DFT results

| formula | functional | remark | shortest distance to an Cu atom at the transition state of the lowest-barrier hop [Å] | hTS of the easiest hop (zero at the clean surface's outermost atom) [Å] | net atomic charge from Bader analysis at the saddle of the easiest hop [e] | adatom spin moment magnitude (Hirshfeld) at the lowest-barrier hopping saddle point [μ_B] |
|---|---|---|---|---|---|---|
| a single Co adatom on Cu(100) with a quarter monolayer of S | r2SCAN+rVV10 | the added element's arrangement is assumed | 2.31 | 0.39 | 0.50 | 2.06 |